Computed values

| compound | symmetry | system | method | remark | highest optical phonon frequency at Γ [1/cm] |
|---|---|---|---|---|---|
| NbFr2SeBr5 | I4mm | - | PBEsol | without LO-TO splitting | 334 |
| Cu2PdSr | R-3m | - | PBEsol | without LO-TO splitting | 229 |
| OsCsF6 | R-3m | shear strain of +2.4% between the [1-100] and [11-20] directions | HSE12s | without LO-TO splitting | 714 |
| MgYZn2In | I-4m2 | - | PET-OMat-S (machine-learned potential) | without LO-TO splitting | 252 |